LaBr2, substitutional sulfur impurity at the bromine site in a sheet, 1 in 24 by DFT (r2SCAN) (remark: doubtful: the cells may differ in a second way, such as a distortion that only some of them made, so their differences needn't come from the stated change) => a-axis length 4.156 Å, vertical distance between the top and bottom atoms 3.925 Å, average nearest-neighbor distance at the 3-coordinate dopant site 2.740 Å, areal strain based on area per atom 1.066 %